We ran r2SCAN+rVV10 on CeCaLi2Te4 (P2/m) and found that its E_hull is 91 meV/atom, its cohesive energy Ec is 3.88 eV/atom, its mass per unit volume is 5.01 g cm⁻³ and its formation energy E_f calculated with spin–orbit coupling (SOC) is -1.402 eV/atom.

When Ba2Zn2P2O11Te (P2_1/c) is calculated with r2SCAN shifted to the HSE06 gap, the refractive index n for 589 nm light polarised nearly normal to the b–c plane is 1.75, the n at 589 nm along the indicatrix axis 5° from the crystallographic c axis is 1.78 and the refractive index nb at 589 nm is 1.79.

When CsMgH3 (Pmmn) is calculated with r²SCAN, the average net Bader charge per Cs atom is 0.78 e, the average net Bader charge per Mg atom is 1.65 e and the average net Bader charge per H atom is -0.81 e.

When AlNiMg30O32 (P4/mmm) is calculated with r2SCAN+U, the mn* parallel to the (001) plane is 0.38 m_e and the effective mass of electrons along the crystallographic c axis is 0.39 m_e.

We ran r²SCAN on BeRh5Mg2B2 (P4/mbm) and found that its electronic DOS at the Fermi energy is 0.28 per eV per atom.

We ran r²SCAN on K4(H3AsO4)(HSO4)2(SO4) (P-1) and found that its ΔHf is -1.62 eV/atom.

When La2MgRu2 (C2/c) is calculated with r²SCAN, the CIELAB lightness L* is 77, the a* value is 1, the colour coordinate b* is -1 and the chroma (C*ab) is 1.

When Nd2NI3 (C2/m) is calculated with r2SCAN+rVV10, the V/N is 32.7 A^3/atom.

When OsSe2 (osmium diselenide) (C2/m) is calculated with r2SCAN+rVV10 shifted to the HSE06 gap, the refractive index n for 589 nm light polarised nearly normal to the b–c plane is 3.28, the refractive index nb at 589 nm is 4.56 and the n at 589 nm along the indicatrix axis 5° from the crystallographic c axis is 4.83.

When Rb2SeCl6 (Fm-3m) is calculated with GW (G0W0 from r2SCAN), the theoretical smallest direct gap is 4.47 eV, the Z factor at the valence band edge is 0.77, the Z(CBM) is 0.79, the theoretical band gap with SOC is 4.18 eV and the theoretical min. direct gap (incl. SOC) is 4.45 eV.

We ran r2SCAN+U on Ra6NpO8 (Fm-3m) and found that its E_hull is 32 meV/atom and its mass per unit volume is 8.08 g cm⁻³.

When InCu3Rb2F12 (C2/m) is calculated with r²SCAN, the electronic DOS at the Fermi energy is 0.070 per eV per atom.